Calculated properties

amorphous In-Ga oxide (In:Ga = 1:1), O atom (bonded to 1 In and 2 Ga; 3.74 Å from the defect) at an O vacancy (charge 0; the missing O was bonded to 1 In and 2 Ga; nearest metals Ga at 1.4 Å, In at 1.9 Å, Ga at 2.2 Å, In at 3.6 Å and Ga at 3.7 Å) / r²SCAN (remark: such values missed their lab check; a learned potential made the glass) / C_Q(¹⁷O) 5.29 MHz / η (EFG) 0.07
amorphous InGaZnO4 of low density (5.53 g/cm³), O atom (bonded to 1 In and 2 Ga; to 2 In and 2 Ga without the defect; 3.72 Å from the defect) at an O vacancy with one H 2.6 Å away (charge -1; as H on metal; the missing O was bonded to 2 In and 1 Zn; the metals nearest to the vacant site are In at 1.5 Å, In at 1.9 Å, Zn at 3.3 Å, Zn at 3.4 Å and Zn at 3.5 Å) / HSE06 on r2SCAN geometries (remark: such values missed their lab check; a learned potential made the glass; the structure isn't a minimum in HSE06; metals trap two of the electrons, and in HSE06 such forms are almost never as stable as charge +1) / C_Q(¹⁷O) 3.44 MHz
amorphous In-Ga-Zn-O (In:Ga:Zn = 1:1:2), O atom (bonded to 2 Ga and 1 Zn; 2.80 Å from the defect) at an O vacancy holding two H (charge +2; as one H on metal and a hydroxyl; the missing O was bonded to 1 Ga and 2 Zn; nearest metals Ga at 1.9 Å, Zn at 2.0 Å, Zn at 2.5 Å, Ga at 3.3 Å and Zn at 3.4 Å) / LAK on r2SCAN geometries (remark: such values missed their lab check; a learned potential made the glass) / C_Q(¹⁷O) 4.85 MHz
non-crystalline In-Zn oxide of metal composition In:Zn = 1:1, O atom (bonded to 3 In and 1 Zn; 2.49 Å from the defect) at interstitial H (charge -1; as a hydroxyl; nearest metals In at 2.5 Å, In at 2.7 Å, In at 2.8 Å, In at 2.8 Å and In at 3.1 Å) / LAK on r2SCAN geometries (remark: such values missed their lab check; a learned potential made the glass; it may ionize in a larger cell; metals trap two of the electrons, and in HSE06 such forms are almost never as stable as charge +1) / C_Q(¹⁷O) -1.66 MHz
amorphous In-Ga-Zn-O (In:Ga:Zn = 1:3:2), O atom (bonded to 1 Ga and 3 Zn; 2.96 Å from the defect) at an O vacancy (charge 0; the missing O was bonded to 1 Ga and 3 Zn; nearest metals Zn at 1.2 Å, Ga at 1.4 Å, Zn at 3.0 Å, Zn at 3.2 Å and Ga at 3.2 Å) / HSE06 on r2SCAN geometries (remark: such values missed their lab check; a learned potential made the glass; includes a lasting rearrangement of the glass) / C_Q(¹⁷O) 2.71 MHz
amorphous In-Ga-Zn-O (In:Ga:Zn = 2:1:2), O atom (bonded to 2 In and 2 Zn; 3.15 Å from the defect) at an O vacancy with one H 2.3 Å away (charge -1; as H on metal; the missing O was bonded to 2 In and 1 Zn; the metals nearest to the vacant site are In at 1.6 Å, In at 1.8 Å, Zn at 2.3 Å, Zn at 2.8 Å and Zn at 3.3 Å) / LAK on r2SCAN geometries (remark: such values missed their lab check; a learned potential made the glass; metals trap two of the electrons, and in HSE06 such forms are almost never as stable as charge +1) / C_Q(¹⁷O) 3.98 MHz
non-crystalline In-Ga oxide of metal composition In:Ga = 1:5, O atom (bonded to 1 In and 2 Ga; 3.88 Å from the defect) at an O vacancy (charge +2; the missing O was bonded to 3 Ga; nearest metals Ga at 1.8 Å, Ga at 2.0 Å, Ga at 2.3 Å, Ga at 2.5 Å and Ga at 3.2 Å) / LAK on r2SCAN geometries (remark: such values missed their lab check; a learned potential made the glass; includes a lasting rearrangement of the glass) / C_Q(¹⁷O) 4.01 MHz
amorphous In-Ga-Zn-O (In:Ga:Zn = 2:1:3), O atom (bonded to 1 In, 1 Ga and 2 Zn; 3.05 Å from the defect) at an O vacancy holding one H (charge -1; as H on metal; the missing O was bonded to 2 In, 1 Ga and 1 Zn; nearest metals In at 2.0 Å, In at 2.2 Å, Zn at 2.5 Å, Ga at 3.0 Å and Zn at 3.1 Å) / HSE06 on r2SCAN geometries (remark: such values missed their lab check; a learned potential made the glass; metals trap two of the electrons, and in HSE06 such forms are almost never as stable as charge +1) / C_Q(¹⁷O) 1.76 MHz
non-crystalline In-Zn oxide of metal composition In:Zn = 1:5, O atom (bonded to 2 In and 3 Zn at 1.99 to 2.34 Å), undefected host, quenched structure no. 5 / HSE06 on r2SCAN geometries (remark: such values missed their lab check; a learned potential made the glass; the sign means little, as η is near 1) / C_Q(¹⁷O) 1.19 MHz
amorphous Ga2O3, O atom (bonded to 3 Ga; to 4 Ga without the defect; 2.73 Å from the defect) at an O vacancy (charge 0; the missing O was bonded to 3 Ga; nearest metals Ga at 1.6 Å, Ga at 1.7 Å, Ga at 1.8 Å, Ga at 3.2 Å and Ga at 3.4 Å) / LAK on r2SCAN geometries (remark: such values missed their lab check; a learned potential made the glass) / C_Q(¹⁷O) 3.98 MHz
amorphous Ga-Zn oxide (Ga:Zn = 5:1), O atom (bonded to 1 Ga and 2 Zn; 3.06 Å from the defect) at an O vacancy holding one H (charge -1; as H on metal; the missing O was bonded to 3 Ga and 1 Zn; nearest metals Ga at 1.6 Å, Ga at 1.7 Å, Ga at 2.3 Å, Zn at 2.6 Å and Ga at 3.4 Å) / r²SCAN (remark: such values missed their lab check; a learned potential made the glass; metals trap two of the electrons) / C_Q(¹⁷O) 5.00 MHz / η (EFG) 0.74
amorphous Ga-Zn oxide (Ga:Zn = 1:2), O atom (bonded to 1 Ga and 3 Zn; 3.82 Å from the defect) at interstitial H (charge -1; as a hydroxyl; nearest metals Zn at 2.2 Å, Zn at 2.4 Å, Zn at 2.5 Å, Zn at 2.6 Å and Zn at 2.7 Å) / HSE06 on r2SCAN geometries (remark: such values missed their lab check; a learned potential made the glass; metals trap two of the electrons, and in HSE06 such forms are almost never as stable as charge +1; includes a lasting rearrangement of the glass; the sign means little, as η is near 1) / C_Q(¹⁷O) 3.17 MHz
amorphous In-Ga oxide (In:Ga = 1:2), O atom (bonded to 1 In and 2 Ga; 2.91 Å from the defect) at an O vacancy (charge 0; the missing O was bonded to 1 In and 3 Ga; nearest metals Ga at 1.6 Å, Ga at 1.7 Å, Ga at 2.3 Å, In at 2.7 Å and Ga at 3.2 Å) / LAK on r2SCAN geometries (remark: such values missed their lab check; a learned potential made the glass) / C_Q(¹⁷O) 5.39 MHz
amorphous In-Ga oxide (In:Ga = 3:1), O atom (bonded to 2 In and 1 Ga; 1.74 Å from the defect) at interstitial H (charge -1; as a hydroxyl; nearest metals Ga at 2.4 Å, In at 2.4 Å, In at 2.5 Å, In at 2.7 Å and In at 3.5 Å) / r²SCAN (remark: such values missed their lab check; a learned potential made the glass; metals trap two of the electrons, and in HSE06 such forms are almost never as stable as charge +1; includes a lasting rearrangement of the glass) / C_Q(¹⁷O) 4.25 MHz / η (EFG) 0.59
amorphous In-Ga-Zn oxide (In:Ga:Zn = 1:2:1), O atom (bonded to 1 In, 2 Ga and 1 Zn at 1.88 to 2.21 Å), defect-free, quenched sample 6 / r²SCAN (remark: such values missed their lab check; a learned potential made the glass; the sign means little, as η is near 1) / C_Q(¹⁷O) -2.41 MHz / η (EFG) 0.96
amorphous In-Ga-Zn-O (In:Ga:Zn = 3:2:1), O atom (bonded to 3 In and 1 Ga; 2.55 Å from the defect) at interstitial H (charge +1; as a hydroxyl; nearest metals Ga at 2.4 Å, Zn at 2.4 Å, Zn at 2.6 Å, In at 2.6 Å and In at 2.7 Å) / HSE06 on r2SCAN geometries (remark: such values missed their lab check; a learned potential made the glass; the sign means little, as η is near 1) / C_Q(¹⁷O) 3.58 MHz
amorphous In-Ga-Zn-O (In:Ga:Zn = 5:1:3), O atom (bonded to 4 In; 2.70 Å from the defect) (the lower in coupling of 2 such) at an O vacancy holding one H (charge -1; as H on metal; the missing O was bonded to 4 In; nearest metals In at 1.8 Å, In at 1.9 Å, In at 2.1 Å, In at 2.8 Å and Ga at 3.7 Å) / LAK on r2SCAN geometries (remark: such values missed their lab check; a learned potential made the glass; it may ionize in a larger cell; metals trap two of the electrons, and in HSE06 such forms are almost never as stable as charge +1) / C_Q(¹⁷O) -3.45 MHz
amorphous In-Ga-Zn-O (In:Ga:Zn = 4:1:1), O atom (bonded to 4 In; 3.46 Å from the defect) at interstitial H (charge +1; as a hydroxyl; nearest metals In at 2.4 Å, In at 2.6 Å, In at 2.7 Å, Ga at 2.8 Å and Ga at 2.8 Å) / LAK on r2SCAN geometries (remark: such values missed their lab check; a learned potential made the glass; includes a lasting rearrangement of the glass) / C_Q(¹⁷O) -1.64 MHz
non-crystalline In-Zn oxide of metal composition In:Zn = 1:2, O atom (bonded to 2 In and 2 Zn; 3.46 Å from the defect) at interstitial H (charge +1; as a hydroxyl; nearest metals Zn at 2.3 Å, Zn at 2.4 Å, Zn at 2.6 Å, Zn at 2.6 Å and Zn at 2.6 Å) / r²SCAN (remark: such values missed their lab check; a learned potential made the glass; the sign means little, as η is near 1) / C_Q(¹⁷O) -2.06 MHz / η (EFG) 0.96
amorphous In-Zn oxide (In:Zn = 2:1), O atom (bonded to 2 In and 2 Zn; 2.85 Å from the defect) at an O vacancy holding one H (charge +1; as H on metal; the missing O was bonded to 1 In and 2 Zn; nearest metals Zn at 1.9 Å, In at 1.9 Å, Zn at 2.4 Å, In at 3.4 Å and In at 3.5 Å) / r²SCAN (remark: such values missed their lab check; a learned potential made the glass) / C_Q(¹⁷O) 3.84 MHz / η (EFG) 0.24
non-crystalline In-Ga oxide of metal composition In:Ga = 2:1, O atom (bonded to 3 In and 1 Ga; 3.93 Å from the defect) at an O vacancy (charge 0; the missing O was bonded to 4 In; nearest metals In at 1.7 Å, In at 1.9 Å, In at 2.3 Å, In at 2.4 Å and Ga at 3.5 Å) / LAK on r2SCAN geometries (remark: such values missed their lab check; a learned potential made the glass; it may ionize in a larger cell) / C_Q(¹⁷O) -2.12 MHz
non-crystalline In-Zn oxide of metal composition In:Zn = 5:1, O atom (bonded to 3 In and 1 Zn; 2.60 Å from the defect) at an O vacancy holding two H (charge 0; as two H on metals; the missing O was bonded to 3 In; nearest metals In at 2.0 Å, In at 2.3 Å, In at 2.5 Å, Zn at 2.9 Å and In at 3.4 Å) / HSE06 on r2SCAN geometries (remark: such values missed their lab check; a learned potential made the glass) / C_Q(¹⁷O) 1.05 MHz
a-In2O3, O atom (bonded to 4 In; 3.90 Å from the defect) at interstitial H (charge +1; as a hydroxyl; nearest metals In at 2.6 Å, In at 2.6 Å, In at 2.6 Å, In at 2.7 Å and In at 2.8 Å) / HSE06 on r2SCAN geometries (remark: such values missed their lab check; a learned potential made the glass) / C_Q(¹⁷O) -2.14 MHz
amorphous In-Ga-Zn-O (In:Ga:Zn = 5:1:6), O atom (bonded to 1 In, 1 Ga and 2 Zn; to 1 In and 3 Zn without the defect; 3.46 Å from the defect) at an O vacancy holding one H (charge -1; as H on metal; the missing O was bonded to 4 Zn; nearest metals Zn at 1.8 Å, Zn at 1.9 Å, Zn at 2.1 Å, Zn at 2.1 Å and Ga at 3.5 Å) / r²SCAN (remark: such values missed their lab check; a learned potential made the glass; it may ionize in a larger cell; metals trap two of the electrons, and in HSE06 such forms are almost never as stable as charge +1; the sign means little, as η is near 1) / C_Q(¹⁷O) 2.29 MHz / η (EFG) 0.90
amorphous In-Ga-Zn-O (In:Ga:Zn = 1:4:1), O atom (bonded to 3 Ga; 2.78 Å from the defect) at interstitial H (charge -1; as H on metal; nearest metals Ga at 1.7 Å, Zn at 1.9 Å, Ga at 2.5 Å, Ga at 2.6 Å and Ga at 3.2 Å) / HSE06 on r2SCAN geometries (remark: such values missed their lab check; a learned potential made the glass; usually not the lowest form at this charge; the sign means little, as η is near 1) / C_Q(¹⁷O) 4.67 MHz
non-crystalline In-Zn oxide of metal composition In:Zn = 1:3, O atom (bonded to 4 Zn; 2.88 Å from the defect) at interstitial H (charge -1; as H on metal; nearest metals Zn at 1.7 Å, In at 1.9 Å, Zn at 2.2 Å, In at 2.5 Å and Zn at 2.9 Å) / LAK on r2SCAN geometries (remark: such values missed their lab check; a learned potential made the glass; usually not the lowest form at this charge) / C_Q(¹⁷O) -2.46 MHz
non-crystalline Ga-Zn oxide of metal composition Ga:Zn = 1:1, O atom (bonded to 2 Ga and 2 Zn; 3.35 Å from the defect) at an O vacancy holding one H (charge +1; as H on metal; the missing O was bonded to 2 Ga and 1 Zn; nearest metals Ga at 1.6 Å, Ga at 2.0 Å, Zn at 2.5 Å, Zn at 3.1 Å and Zn at 3.3 Å) / HSE06 on r2SCAN geometries (remark: such values missed their lab check; a learned potential made the glass) / C_Q(¹⁷O) 4.00 MHz
amorphous In-Ga-Zn oxide (In:Ga:Zn = 1:1:4), O atom (bonded to 1 In, 1 Ga and 1 Zn; 2.93 Å from the defect) at interstitial H (charge -1; as a hydroxyl; nearest metals Ga at 2.5 Å, Zn at 2.6 Å, Zn at 2.6 Å, Zn at 2.9 Å and Ga at 2.9 Å) / HSE06 on r2SCAN geometries (remark: such values missed their lab check; a learned potential made the glass; it may ionize in a larger cell; metals trap two of the electrons, and in HSE06 such forms are almost never as stable as charge +1) / C_Q(¹⁷O) 5.62 MHz
amorphous In-Ga-Zn oxide (In:Ga:Zn = 3:1:2), O atom (bonded to 2 In and 1 Zn; 2.14 Å from the defect) at interstitial H (charge -1; as a hydroxyl; nearest metals Zn at 2.6 Å, In at 2.8 Å, Ga at 2.8 Å, In at 2.8 Å and Zn at 2.9 Å) / r²SCAN (remark: such values missed their lab check; a learned potential made the glass; it may ionize in a larger cell; metals trap two of the electrons, and in HSE06 such forms are almost never as stable as charge +1) / C_Q(¹⁷O) 4.40 MHz / η (EFG) 0.78
amorphous Ga-Zn oxide (Ga:Zn = 2:1), O atom (bonded to 2 Ga and 1 Zn; 3.03 Å from the defect) at interstitial H (charge +1; as a hydroxyl; nearest metals Ga at 2.2 Å, Ga at 2.4 Å, Ga at 2.6 Å, Ga at 3.1 Å and Zn at 3.3 Å) / r²SCAN (remark: such values missed their lab check; a learned potential made the glass) / C_Q(¹⁷O) 4.90 MHz / η (EFG) 0.51
amorphous In-Ga-Zn-O (In:Ga:Zn = 10:1:1), O atom (bonded to 3 In; 3.83 Å from the defect) at interstitial H (charge -1; as a hydroxyl; nearest metals Ga at 2.7 Å, Zn at 2.7 Å, In at 2.8 Å, In at 3.0 Å and In at 3.2 Å) / r²SCAN (remark: such values missed their lab check; a learned potential made the glass; it may ionize in a larger cell; metals trap two of the electrons, and in HSE06 such forms are almost never as stable as charge +1; includes a lasting rearrangement of the glass; the sign means little, as η is near 1) / C_Q(¹⁷O) -4.80 MHz / η (EFG) 0.98
non-crystalline Ga-Zn oxide of metal composition Ga:Zn = 1:5, O atom (bonded to 4 Zn; 3.61 Å from the defect) at interstitial H (charge -1; as a hydroxyl; nearest metals Zn at 2.4 Å, Zn at 2.6 Å, Zn at 2.7 Å, Zn at 2.7 Å and Zn at 2.7 Å) / r²SCAN (remark: such values missed their lab check; a learned potential made the glass; metals trap two of the electrons, and in HSE06 such forms are almost never as stable as charge +1; includes a lasting rearrangement of the glass) / C_Q(¹⁷O) 1.95 MHz / η (EFG) 0.80